Simulation summary

According to LDA, Y-doped wurtzite GaN with Y on 16.7% of cation sites ((0001) film, +1% biaxial strain, one Ga40Y8N48 SQS) (remark: not checked against measurements) has a lattice constant a of 3.290 Å and a lattice constant c of 5.160 Å. According to HSE06, the ferroelectric orthorhombic phase of HfO2 with 50% Zr on cation sites, the dopants filling neighbouring cation layers perpendicular to [010] one after another (supercell of Hf16Zr16O64, σij = 0 for all components) has a lattice constant a of 5.256 Å, a lattice constant b of 5.046 Å and a lattice constant c of 5.072 Å. According to r2SCAN, layered hexagonal AlN (constrained planar) with 16.7% of the cations replaced by In in complete columns along the c axis (supercell of Al40In8N48, σij = 0 for all components) (remark: not checked against measurements) has a lattice constant a of 3.356 Å and a lattice constant c of 4.348 Å. At the LDA level, In-doped wurtzite GaN with In on 33.3% of cation sites ((0001) film, +2% biaxial strain, one Ga32In16N48 SQS) (remark: not checked against measurements) shows a lattice constant a of 3.333 Å and a lattice constant c of 5.248 Å.